First-principles data

r2SCAN meta-GGA run on cubic ordered Rb0.5K1.5S (space group Pn-3m) finished: density = 2.09 g/cm³, energy above competing phases = 13 meV/atom, cohesive energy = 2.78 eV/atom
r2SCAN+U run on orthorhombic NaV2O4 (space group Pmc21) finished: density = 4.43 g/cm³, energy above competing phases = -2 meV/atom
DFT (PBE) run on Ti7Mo2Al5 (space group R-3m) finished: density = 4.88 g/cm³, energy above competing phases = 22 meV/atom, cohesive energy = 5.13 eV/atom, states at Fermi level = 0.59 per eV per atom
DFT (PBE) run on CaNiF5 (space group C2/c) finished: density = 3.24 g/cm³, energy above competing phases = -20 meV/atom, cohesive energy = 4.39 eV/atom
r2SCAN meta-GGA run on MnCo4P (space group Cmcm) finished: density = 7.98 g/cm³, cohesive energy = 4.46 eV/atom, states at Fermi level = 0.581 per eV per atom
DFT (PBE) run on trigonal NaHf2N3 (space group P-3m1) finished: density = 9.10 g/cm³, energy above competing phases = -166 meV/atom, cohesive energy = 6.36 eV/atom
r2SCAN meta-GGA run on monoclinic CuZr3S6 (space group Cm) finished: density = 4.25 g/cm³, cohesive energy = 5.45 eV/atom, states at Fermi level = 0.354 per eV per atom
r2SCAN meta-GGA run on hexagonal TlMnTe2 (space group P63/mmc) finished: density = 7.32 g/cm³, cohesive energy = 2.90 eV/atom, states at Fermi level = 0.393 per eV per atom
r2SCAN+U run on triclinic Sr2ScMoO6 (space group P-1) finished: density = 5.30 g/cm³, energy above competing phases = -38 meV/atom
r2SCAN+rVV10 run on triclinic La3CO2I3 (space group P-1) finished: density = 5.64 g/cm³, energy above competing phases = 32 meV/atom, cohesive energy = 5.79 eV/atom
r2SCAN meta-GGA run on Ta2V3Os3 (space group Pm) finished: density = 15.19 g/cm³, energy above competing phases = 36 meV/atom, cohesive energy = 7.12 eV/atom, states at Fermi level = 0.54 per eV per atom
r2SCAN meta-GGA run on monoclinic MoB2O6 (space group P2) finished: density = 3.13 g/cm³, energy above competing phases = 41 meV/atom, cohesive energy = 6.19 eV/atom
r2SCAN+rVV10 run on Zr3O5Se (space group Pmmn) finished: density = 6.14 g/cm³, energy above competing phases = 34 meV/atom, cohesive energy = 7.27 eV/atom
r2SCAN meta-GGA run on Li7AlO2(PO4)2 (space group P21) finished: density = 2.51 g/cm³, cohesive energy = 5.07 eV/atom
r2SCAN+U run on orthorhombic MnF2 (space group Pbcn) finished: density = 3.98 g/cm³, energy above competing phases = -225 meV/atom; vs observed: density 3.99 g/cm³ (orthorhombic high-pressure phase (II), X-ray density, X-ray diffraction)
r2SCAN+rVV10 run on monoclinic AgBiOCl2 (space group P21/m) finished: density = 6.91 g/cm³, energy above competing phases = 11 meV/atom, cohesive energy = 3.40 eV/atom
r2SCAN meta-GGA run on tetragonal CsMn4P3 (space group P4/mmm) finished: density = 4.30 g/cm³, energy above competing phases = -30 meV/atom, cohesive energy = 3.63 eV/atom
r2SCAN meta-GGA run on Fe4Co11Cu (space group P-43m) finished: density = 8.64 g/cm³, energy above competing phases = 67 meV/atom, cohesive energy = 4.70 eV/atom, states at Fermi level = 0.82 per eV per atom
r2SCAN+rVV10 run on tetragonal KNaAl2S4 (space group I-4) finished: density = 2.18 g/cm³, energy above competing phases = 43 meV/atom, cohesive energy = 4.16 eV/atom
r2SCAN meta-GGA run on hexagonal TiMnP (space group P-62m) finished: density = 5.74 g/cm³, energy above competing phases = 34 meV/atom, cohesive energy = 4.79 eV/atom, states at Fermi level = 0.49 per eV per atom
DFT (PBE) run on tetragonal LiMnAs (space group P4/nmm) finished: density = 4.61 g/cm³, energy above competing phases = -62 meV/atom, cohesive energy = 3.33 eV/atom; vs observed: density 4.02 g/cm³ (LiMnP type, measured density)
r2SCAN meta-GGA run on hexagonal U2NiP2 (space group P63/mmc) finished: density = 10.30 g/cm³, cohesive energy = 5.59 eV/atom, states at Fermi level = 0.438 per eV per atom
DFT (PBE) run on cubic SrIrP (space group P213) finished: density = 7.97 g/cm³, energy above competing phases = -142 meV/atom, cohesive energy = 5.13 eV/atom, states at Fermi level = 0.23 per eV per atom
DFT (PBE) run on orthorhombic EuP2N4 (space group Ama2) finished: density = 5.19 g/cm³, energy above competing phases = -207 meV/atom, cohesive energy = 5.08 eV/atom